We ran HSE06 on r²SCAN geometries on an O atom (bonded to 3 In; 1.97 Å from the defect) at interstitial H (charge +1; as a hydroxyl; nearest metals In at 2.5 Å, In at 2.7 Å, In at 2.9 Å, In at 3.2 Å and In at 3.3 Å) in amorphous indium-gallium oxide (3:1 In:Ga) (remark: such values missed their lab check; a learned potential made the glass) and found that its quadrupole coupling C_Q of ¹⁷O is 4.86 MHz. When an O atom (neighbours Ga at 1.86 Å (which has 4 O), Ga at 2.03 Å (4 O), Zn at 2.03 Å (5 O), Zn at 2.07 Å (5 O); 3.77 Å from the defect) at an O vacancy with one H 3.6 Å away (charge -1; as H on metal; the missing O was bonded to 2 Ga and 1 Zn; the metals nearest to the vacant site are Ga at 1.5 Å, Ga at 1.6 Å, Zn at 2.1 Å, Ga at 3.2 Å and Ga at 3.2 Å) in amorphous gallium-zinc oxide (2:1 Ga:Zn) is calculated with HSE06 on r²SCAN geometries (remark: such values missed their lab check; a learned potential made the glass; metals trap two of the electrons; includes a lasting rearrangement of the glass; the sign means little, as η is near 1), the quadrupole coupling C_Q of ¹⁷O is -2.80 MHz and the field-gradient asymmetry η is 0.97. When an O atom (bonded to 4 In; to 3 In without the defect; 3.91 Å from the defect) at an O vacancy (charge +2; the missing O was bonded to 4 In; nearest metals In at 2.1 Å, In at 2.2 Å, In at 2.2 Å, In at 2.2 Å and Ga at 3.4 Å) in amorphous In-Ga oxide (In:Ga = 1:1) is calculated with r2SCAN (remark: such values missed their lab check; a learned potential made the glass), the quadrupole coupling C_Q of ¹⁷O is 2.36 MHz and the field-gradient asymmetry η is 0.50. When an O atom (bonded to 2 In and 2 Zn; to 1 In and 3 Zn without the defect; 3.52 Å from the defect) at an O vacancy holding two H (charge +2; as one H on metal and a hydroxyl; the missing O was bonded to 1 Ga and 3 Zn; nearest metals Zn at 1.9 Å, Zn at 2.0 Å, Zn at 2.3 Å, Ga at 3.1 Å and Zn at 3.4 Å) in amorphous indium gallium zinc oxide with an atomic ratio of In:Ga:Zn = 2:1:3 is calculated with LAK on r²SCAN geometries (remark: such values missed their lab check; a learned potential made the glass), the quadrupole coupling C_Q of ¹⁷O is 1.88 MHz. When an O atom (bonded to 1 In, 1 Ga and 1 Zn; 3.42 Å from the defect) at an O vacancy holding one H (charge +1; as H on metal; the missing O was bonded to 1 Ga and 2 Zn; nearest metals Ga at 1.9 Å, Zn at 1.9 Å, Zn at 2.5 Å, Ga at 3.3 Å and Zn at 3.4 Å) in amorphous indium gallium zinc oxide with an atomic ratio of In:Ga:Zn = 1:1:2 is calculated with LAK on r²SCAN geometries (remark: such values missed their lab check; a learned potential made the glass; the sign means little, as η is near 1), the quadrupole coupling C_Q of ¹⁷O is 4.50 MHz. We ran HSE06 on r²SCAN geometries on an O atom (bonded to 3 In and 1 Ga; 3.20 Å from the defect) at an O vacancy holding one H (charge +1; as H on metal; the missing O was bonded to 2 In and 1 Ga; nearest metals In at 1.9 Å, Ga at 2.0 Å, In at 2.5 Å, In at 3.4 Å and In at 3.4 Å) in amorphous In-Ga oxide (In:Ga = 2:1) (remark: such values missed their lab check; a learned potential made the glass) and found that its quadrupole coupling C_Q of ¹⁷O is 4.63 MHz. When an O atom (bonded to 1 In and 3 Zn; 2.95 Å from the defect) at interstitial H (charge -1; as H on metal; nearest metals Zn at 1.6 Å, Zn at 1.7 Å, Zn at 2.7 Å, In at 2.9 Å and Zn at 3.2 Å) in amorphous indium-zinc oxide (1:3 In:Zn) is calculated with HSE06 on r²SCAN geometries (remark: such values missed their lab check; a learned potential made the glass; usually not the lowest form at this charge; includes a lasting rearrangement of the glass; the sign means little, as η is near 1), the quadrupole coupling C_Q of ¹⁷O is 1.74 MHz. We ran LAK on r²SCAN geometries on an O atom (bonded to 3 Ga; 2.76 Å from the defect) at an O vacancy holding two H (charge 0; as two H on metals; the missing O was bonded to 3 Ga; nearest metals Ga at 1.9 Å, Ga at 2.2 Å, Ga at 2.6 Å, Ga at 2.7 Å and Ga at 2.9 Å) in amorphous Ga2O3 (remark: such values missed their lab check; a learned potential made the glass) and found that its quadrupole coupling C_Q of ¹⁷O is 4.98 MHz. We ran HSE06 on r²SCAN geometries on an O atom (bonded to 1 Ga and 2 Zn; 2.93 Å from the defect) at interstitial H (charge -1; as a hydroxyl; nearest metals Ga at 2.3 Å, Zn at 2.4 Å, Zn at 2.6 Å, Zn at 2.7 Å and Zn at 3.0 Å) in amorphous gallium-zinc oxide (1:2 Ga:Zn) (remark: such values missed their lab check; a learned potential made the glass; metals trap two of the electrons, and in HSE06 such forms are almost never as stable as charge +1; includes a lasting rearrangement of the glass) and found that its quadrupole coupling C_Q of ¹⁷O is -4.34 MHz. We ran r2SCAN on an O atom (bonded to 3 Ga; 2.85 Å from the defect) at an O vacancy holding one H (charge -1; as H on metal; the missing O was bonded to 2 In and 1 Ga; nearest metals In at 1.9 Å, In at 1.9 Å, Ga at 1.9 Å, In at 3.3 Å and Ga at 3.5 Å) in amorphous In-Ga oxide (In:Ga = 1:2) (remark: such values missed their lab check; a learned potential made the glass; metals trap two of the electrons, and in HSE06 such forms are almost never as stable as charge +1) and found that its quadrupole coupling C_Q of ¹⁷O is 4.75 MHz and its field-gradient asymmetry η is 0.71. We ran r2SCAN on an O atom (bonded to 3 Ga at 1.83 to 1.89 Å) in amorphous indium-gallium oxide (1:5 In:Ga) (undefected host, quenched structure no. 4) (remark: such values missed their lab check; a learned potential made the glass) and found that its quadrupole coupling C_Q of ¹⁷O is 6.48 MHz and its field-gradient asymmetry η is 0.40. When an O atom (bonded to 1 In and 3 Zn at 1.89 to 2.19 Å) in amorphous indium-zinc oxide (1:5 In:Zn) (undefected host, quenched structure no. 6) is calculated with HSE06 on r²SCAN geometries (remark: such values missed their lab check; a learned potential made the glass), the quadrupole coupling C_Q of ¹⁷O is 2.40 MHz.